First-principles data

r²SCAN gives Zr2Ag3 [P4/nmm] an electrons outside the atoms per formula unit of 0.09.
r²SCAN gives Ca2CoC [I-42d] an electrons outside the atoms per formula unit of 0.05.
r²SCAN predicts that Na8BaSr3 [P3m1] has an electrons outside the atoms per formula unit of 0.17.
r2SCAN+rVV10 gives Sr6GeN2 [C2/m] an electrons outside the atoms per formula unit of 0.57.
r²SCAN gives TiV3 [P4/nmm] an electrons outside the atoms per formula unit of 0.05.
r²SCAN predicts that Sc3Pd2 [P4/mmm] has an electrons outside the atoms per formula unit of 0.21.
r²SCAN gives Y3MgZn [Cmcm] an electrons outside the atoms per formula unit of 0.16.
r²SCAN gives CaPtAl6 [P4/mmm] an electrons outside the atoms per formula unit of 0.57.
r²SCAN predicts that YMg5 [P-62m] has an electrons outside the atoms per formula unit of 0.34.
r²SCAN gives Sr5AgAu2 [I4/mcm] an electrons outside the atoms per formula unit of 0.15.
r²SCAN predicts that Y4CuAg [P4/mmm] has an electrons outside the atoms per formula unit of 0.39.
r²SCAN gives Y3Zr4 [P63/m] an electrons outside the atoms per formula unit of 0.02.